Calculated properties

Task: estimate the HSE06 + spin-orbit coupling result for conduction-band electrons in trigonal Bi4GeSe7 [P-3m1].
Answer: Seebeck coefficient (1e+18 cm⁻³ doping, 300 K) -260 uV/K, Seebeck coefficient (1e+19 cm⁻³ doping, 300 K) -108 uV/K and Seebeck coefficient (1e+20 cm⁻³ doping, 300 K) -34 uV/K

Task: estimate the HSE06 + spin-orbit coupling result for p-type carriers in monoclinic YTaO4 [P2_1/c].
Answer: Seebeck coefficient (1e+18 cm⁻³ doping, 600 K) 727 uV/K, Seebeck coefficient (1e+19 cm⁻³ doping, 600 K) 529 uV/K, Seebeck coefficient (1e+20 cm⁻³ doping, 600 K) 331 uV/K and Seebeck coefficient (1e+21 cm⁻³ doping, 600 K) 144 uV/K

Task: estimate the HSE06 + spin-orbit coupling result for holes in BaGeO3 [P212121] (remark: The holes are so heavy that they may hop rather than move in bands, which the calculation assumes).
Answer: Seebeck coefficient (1e+18 cm⁻³ doping, 900 K) 883 uV/K, Seebeck coefficient (1e+19 cm⁻³ doping, 900 K) 684 uV/K, Seebeck coefficient (1e+20 cm⁻³ doping, 900 K) 486 uV/K and Seebeck coefficient (1e+21 cm⁻³ doping, 900 K) 287 uV/K

Task: estimate the DFT (r2SCAN) result for tetragonal BaPdF4 [I4/mcm].
Answer: main Raman peak position 505 cm-1, percentage contribution of the strongest mode to the total integrated Raman intensity 32, absolute Raman scattering efficiency of the strongest line 72 ×10⁻⁹ per cm per sr, Raman efficiency summed over all modes 220 ×10⁻⁹ per cm per sr and average electronic permittivity ε_el 2.62

Task: estimate the hybrid DFT (HSE06) result for orthorhombic Na2Zn2Si2O7 [Ama2].
Answer: electronic dielectric constant 2.61, refractive index (RI) 1.62, optical birefringence 0.021, sub-bandgap reflectance 0.055 and α_e 13.3 Å³ per formula unit

Q: What does r2SCAN + spin-orbit coupling give for tetragonal PbO?
A: The 900 K intrinsic carrier concentration is 1.3e+16 cm^-3.

Task: estimate the r2SCAN + spin-orbit coupling result for electrons in Sn3Se2S2 [C2/m] (remark: The undoped crystal's own electrons and holes change the coefficient by 10 μV/K or more up to 10¹⁸ per cm³ at 600 K and up to 10¹⁹ at 900 K, and the second set's often at heavier doping and lower temperature too. Those values hang on the gap, and on giving electrons and holes the same relaxation time. r2SCAN usually makes a gap too narrow. HSE06 gives these bands a gap of 0.94 eV).
Answer: peak thermoelectric power factor per relaxation time at 300 K for a thermopower magnitude of 100 μV/K or more 4.2 ×10¹⁰ W/(m K² s), peak thermoelectric power factor per relaxation time at 600 K for a thermopower magnitude of 100 μV/K or more 11 ×10¹⁰ W/(m K² s) and peak thermoelectric power factor per relaxation time at 900 K for a thermopower magnitude of 100 μV/K or more 35 ×10¹⁰ W/(m K² s)

Q: What does r2SCAN + spin-orbit coupling give for conduction-band electrons in tetragonal Cd2GeSiAs4 [I-4] (remark: The undoped crystal's own electrons and holes change the coefficient by 10 μV/K or more up to 10¹⁸ per cm³ at 900 K, and the second set's often at heavier doping and lower temperature too. Those values hang on the gap, and on giving electrons and holes the same relaxation time. r2SCAN usually makes a gap too narrow. HSE06 gives these bands a gap of 1.01 eV)?
A: The maximum PF/τ at 300 K is 3.7 ×10¹⁰ W/(m K² s), the maximum PF/τ at 600 K is 13 ×10¹⁰ W/(m K² s) and the maximum PF/τ at 900 K is 27 ×10¹⁰ W/(m K² s).

Q: What does DFT (r2SCAN) give for double perovskite Sr2MgMoO6 [I4/m]?
A: The electronic dielectric constant is 4.42, the ionic dielectric constant is 19.0, the refractive index (RI) is 2.10, the optical birefringence is 0.007, the sub-bandgap reflectance is 0.126 and the α_e is 15.6 Å³ per formula unit.

Q: What does DFT (r2SCAN) give for orthorhombic Ga2GeO4F2 [Pnma] (evaluated at temperature T = 300 K)?
A: The lattice contribution to the thermal conductivity is 12 W m⁻¹ K⁻¹, the isotope-pure lattice thermal conductivity (LTC) is 12 W m⁻¹ K⁻¹, the lattice thermal conductivity including grain-boundary scattering (100 nm grains) is 6.2 W m⁻¹ K⁻¹, the phononic thermal diffusivity is 4.4 mm²/s, the isochoric heat capacity per unit volume is 2.81 MJ/(m³ K) and the heat-capacity-weighted anharmonic linewidth (% of frequency) is 1.3.

Task: estimate the r2SCAN+rVV10 and r2SCAN result for rhombohedral Zn3In2Se6 [R3] (remark: signs depend on the cell's orientation).
Answer: e11 coefficient 0.11 C/m2, e14 coefficient 0.02 C/m2, e15 coefficient -0.13 C/m2, e22 coefficient 0.00 C/m2, e31 coefficient -0.12 C/m2 and e33 coefficient 0.19 C/m2

Task: estimate the DFT (r2SCAN) result for monoclinic LaAg(CO3)2 [C2/c].
Answer: ω_LO,max 1596 cm-1

Task: estimate the DFT (r2SCAN) result for monoclinic Sr2Ag(PO4)2 [C2/m] (evaluated at temperature T = 600 K).
Answer: phonon frequency at which cumulative κ_lat reaches 50% of the total 52 cm-1 and phonon frequency at which cumulative κ_lat reaches 90% of the total 241 cm-1

Q: What does r2SCAN+U give for rhombohedral ZnFeTi(PO4)3 [R3c] (evaluated at temperature T = 300 K)?
A: The κ_L ∥ a (within one 100 nm grain) is 1.8 W m⁻¹ K⁻¹, the lattice thermal conductivity along the b axis within a single 100 nm grain is 1.8 W m⁻¹ K⁻¹ and the intragranular κ_lat along the c axis (grain size 100 nm) is 1.5 W m⁻¹ K⁻¹.

Task: estimate the DFT (r2SCAN) result for hexagonal Hf6CoBi2 [P-62m].
Answer: ħω_p,a 1.7 eV and ω_p (E ∥ c) 5.2 eV

Q: What does DFT (r2SCAN) give for orthorhombic CuMgAuO4 [Imma] (remark: without LO-TO splitting)?
A: The ω_max(Γ) is 742 cm-1.

Q: What does DFT (r2SCAN) give for Ni2AuGe4 [R-3m]?
A: The temperature coefficient of resistivity at 300 K is 0.36 % per K, the electrical resistivity at 77 K is 2.5 μΩ-cm, the 300 K resistivity of a 8 nm line along the most conductive of the three axes is 22 μΩ-cm, the current-weighted average electron MFP ⟨ℓ⟩ at 300 K is 9.8 nm, the transport relaxation time τ_tr (Drude model, 300 K) is 11 fs and the electronic contribution to the thermal conductivity at 300 K (Wiedemann–Franz law) is 53 W m⁻¹ K⁻¹.

Q: What does HSE06 + spin-orbit coupling give for Y2SnSe4 [C2/m]?
A: The intrinsic Seebeck coefficient at 600 K is -116 uV/K and the intrinsic Seebeck coefficient at 900 K is -106 uV/K.

Task: estimate the DFT (r2SCAN) result for trigonal BaY6Si3B6O24F2 [P3m1].
Answer: position of the strongest infrared absorption band 1119 cm-1, intensity of the strongest IR band 6579 km/mol, sum of infrared (IR) band intensities 34721 km/mol and ω_LO,max 1240 cm-1

Q: What does r2SCAN + spin-orbit coupling give for conduction-band electrons in monoclinic NbSe2Br2 [C2/m] (remark: The undoped crystal's own electrons and holes change the coefficient by 10 μV/K or more up to 10¹⁸ per cm³ at 900 K, and the second set's often at heavier doping and lower temperature too. Those values hang on the gap, and on giving electrons and holes the same relaxation time. r2SCAN usually makes a gap too narrow. HSE06 gives these bands a gap of 1.73 eV)?
A: The Seebeck coefficient (1e+18 cm⁻³ doping, 600 K) is -739 uV/K, the Seebeck coefficient (1e+19 cm⁻³ doping, 600 K) is -541 uV/K, the Seebeck coefficient (1e+20 cm⁻³ doping, 600 K) is -342 uV/K and the Seebeck coefficient (1e+21 cm⁻³ doping, 600 K) is -142 uV/K.

Q: What does HSE06 + spin-orbit coupling give for conduction-band electrons in triclinic C2H8NNaO6P2 [P-1]?
A: The Seebeck coefficient (1e+18 cm⁻³ doping, 600 K) is -554 uV/K, the Seebeck coefficient (1e+19 cm⁻³ doping, 600 K) is -357 uV/K, the Seebeck coefficient (1e+20 cm⁻³ doping, 600 K) is -172 uV/K and the Seebeck coefficient (1e+21 cm⁻³ doping, 600 K) is -41 uV/K.

Task: estimate the r2SCAN + spin-orbit coupling result for p-type carriers in trigonal YSiTe3 [P-31m] (remark: The undoped crystal's own electrons and holes change the coefficient by 10 μV/K or more up to 10¹⁸ per cm³ at 900 K, and the second set's often at heavier doping and lower temperature too. Those values hang on the gap, and on giving electrons and holes the same relaxation time. r2SCAN usually makes a gap too narrow. HSE06 gives these bands a gap of 1.21 eV).
Answer: maximum PF/τ at 300 K 8.7 ×10¹⁰ W/(m K² s), maximum PF/τ at 600 K 23 ×10¹⁰ W/(m K² s) and maximum PF/τ at 900 K 33 ×10¹⁰ W/(m K² s)

Q: What does DFT (r2SCAN) give for rhombohedral AuOCl [R-3] (evaluated at temperature T = 600 K)?
A: The κ_L ∥ a (within one 100 nm grain) is 1.2 W m⁻¹ K⁻¹, the lattice thermal conductivity along the b axis within a single 100 nm grain is 1.2 W m⁻¹ K⁻¹ and the intragranular κ_lat along the c axis (grain size 100 nm) is 1.2 W m⁻¹ K⁻¹.

Task: estimate the hybrid DFT (HSE06) result for monoclinic Sr2Ag2ZrS5 [C2/m].
Answer: electronic dielectric constant 6.56, refractive index (RI) 2.56, optical birefringence 0.264, sub-bandgap reflectance 0.192 and α_e 35.0 Å³ per formula unit